Calculated properties

Crystal; System; Functional; Remark; Energy gained by binding 2 separate interstitial H atoms from 5.0 Å into a-SiO2 (positive if bound), EF at the middle of the a-InGaZnO4 band gap [eV]
an O vacancy with added 2 H near the interface of amorphous SiO2 on amorphous InGaZnO4 (model 2); 1.7 Å into the amorphous SiO2 from interface 1; DFT (r2SCAN); "one site in one model; includes a wider rearrangement of the stack; the passivant doesn't stay bonded at the defect; binding against interstitial H probably comes from the glass's unlike sites, not an attraction; an unsure charge correction; its depth differs with its charge; not checked against measurements"; 2.35